Calculations on tetragonal CaTiO3 in I4/mcm (+1% biaxial strain in the (001) plane) with PET-MAD-S 1.6 (machine-learned potential) yield an E(ε) − E(0) of 2.203 meV per atom and a mean in-plane normal stress in the tension-positive convention of 3.112 GPa. With PET-OMat-S (machine-learned potential), we obtain for Y2Si2O7 in P21/m (+2% uniaxial strain along [100], other dimensions held) an E(ε) − E(0) of 2.731 meV per atom and a stress along the uniaxial loading direction (positive for tension) of 3.276 GPa. With PET-MAD-S 1.6 (machine-learned potential), we obtain for ordered Ga0.25Al0.75N in P3m1, No. 156 (-0.5% isotropic strain within the (0001) plane) an E(ε) − E(0) of 0.743 meV per atom and a mean in-plane normal stress in the tension-positive convention of -2.255 GPa. With PET-OMAD-S (machine-learned potential), we obtain for w-BN in P63mc (-2% uniaxial strain along [11-20]) an E(ε) − E(0) of 6.433 meV per atom and a stress along the uniaxial loading direction (positive for tension) of -17.70 GPa.